First-principles data

orthorhombic Cu₃SSe₂ (No. 63); DFT (PBE); DOS near EF (about ±0.4 eV) 0.366 states/eV per atom
rhombohedral TiCrC₂ (No. 166), substitutional Mo impurity at the Cr site (MoCr), 1-in-7 replacement; DFT-LDA; DOS near EF (about ±0.4 eV) 0.501 states/eV per atom
monoclinic Ta₂WMoP₄ (No. 8), substitutional As impurity at the P site (AsP) (next to 2 Mo and 4 Ta), 12.5% As substitution; r2SCAN meta-GGA; DOS near EF (about ±0.4 eV) 0.398 states/eV per atom
monoclinic Fe₃Co₂Ni₇ (No. 10); DFT (PBEsol); DOS near EF (about ±0.4 eV) 0.813 states/eV per atom; spin polarization near the Fermi level -47.96 %; largest atomic spin magnetic moment 2.736 μ_B
trigonal TaSnSe₄ (No. 164), neutral Cu at an interstitial site (Cuᵢ), supercell size: 24 atoms; DFT (PBE); DOS near EF (about ±0.4 eV) 0.377 states/eV per atom; net spin magnetization integrated over the cell 0.000 μ_B; largest atomic spin magnetic moment 0.000 μ_B
monoclinic AgAl₃ (No. 12); DFT (PBE); DOS near EF (about ±0.4 eV) 0.338 states/eV per atom
CaMnCoP2 (I-4m2), neutral Co-on-Mn antisite, 25-atom cell; MS2; DOS near EF (about ±0.4 eV) 0.437 states/eV per atom
CdI2-type NiTe₂, substitutional Pt impurity at the Ni site (PtNi), 1-in-9 replacement; BLYP; DOS near EF (about ±0.4 eV) 0.502 states/eV per atom
trigonal V₃Co₂NiSi₃ (No. 156); DFT (PBE); DOS near EF (about ±0.4 eV) 0.582 states/eV per atom; spin polarization near the Fermi level 11.50 %; largest atomic spin magnetic moment 0.340 μ_B
cubic Si₇C (No. 215); DFT (PBE); DOS near EF (about ±0.4 eV) 0.083 states/eV per atom; mixing energy relative to C and Si in the Fd-3m structure 176.5 meV/atom
moncheite (PtTe₂), neutral Pt vacancy defect (VPt), supercell size: 27 atoms; LAK; DOS near EF (about ±0.4 eV) 0.396 states/eV per atom
rhombohedral PtCuAl₄ (No. 166); optB88-vdW; DOS near EF (about ±0.4 eV) 0.347 states/eV per atom
orthorhombic WMoC₂ (No. 25), neutral W vacancy defect (VW), supercell size: 32 atoms; WC; DOS near EF (about ±0.4 eV) 0.310 states/eV per atom
YRu3Al2 (P6/mmm), Sb substituting for Al, 1 in 12; DFT (PBEsol) (remark: doubtful: the average over energy may be far from the value at the Fermi level itself, and can even change the other way); DOS near EF (about ±0.4 eV) 1.095 states/eV per atom
MoAlB MAB phase (Cmcm), Ga substituting for Al, 1 in 10; DFT (PBEsol); DOS near EF (about ±0.4 eV) 0.225 states/eV per atom
Ru2AlGe (P4/mmm); r2SCAN meta-GGA (remark: doubtful); DOS near EF (about ±0.4 eV) 0.390 states/eV per atom
cubic Bi₁₃O₂₀ (No. 197), neutral Bi vacancy defect (VBi) (4-fold site), supercell size: 33 atoms; r2SCAN meta-GGA (remark: doubtful: the average over energy may be far from the value at the Fermi level itself, and can even change the other way); DOS near EF (about ±0.4 eV) 0.433 states/eV per atom
trigonal HfTa₂C₃ (No. 164), substitutional Ti impurity at the Hf site (TiHf), 1-in-4 replacement; DFT (PBE); DOS near EF (about ±0.4 eV) 0.301 states/eV per atom
trigonal Nb₂Se₃Te (No. 156), substitutional Bi impurity at the Se site (BiSe) (site 3 of 3), 8.33% Bi substitution; rev-vdW-DF2 (remark: doubtful: the average over energy may be far from the value at the Fermi level itself, and can even change the other way); DOS near EF (about ±0.4 eV) 0.703 states/eV per atom
triclinic MgZnCd₃In₃ (No. 1); r2SCAN meta-GGA; DOS near EF (about ±0.4 eV) 0.335 states/eV per atom
Hf4CN3 (R-3m), neutral Hf vacancy (next to 6 N), 32-atom cell; r2SCAN meta-GGA; DOS near EF (about ±0.4 eV) 0.222 states/eV per atom
Sn3Ge8C (Pm); r2SCAN meta-GGA; DOS near EF (about ±0.4 eV) 0.122 states/eV per atom
orthorhombic AgCu₅Sn₂ (No. 25); MS2; DOS near EF (about ±0.4 eV) 0.250 states/eV per atom
tetragonal PdAu₂Cu₅ (No. 123), substitutional Hg impurity at the Au site (HgAu) (next to 12 Cu), 25% Hg substitution; DFT (PBE); DOS near EF (about ±0.4 eV) 0.287 states/eV per atom